DFT results

crystal  case  functional  minimum bond length from adsorbed-species oxygen to surface iridium [angstrom]  maximum O–C bond distance in the adsorbate [angstrom]  d_C–H of the adsorbed species [angstrom]  d_O–H of the adsorbed species [angstrom]
HCOOH(ads) on Ir(211) at a preadsorbed hfac coverage of 1.6 nm⁻²  1.82 nm² cell, hfac: hexafluoroacetylacetonate  rev-vdW-DF2  2.12  1.30  1.10  1.02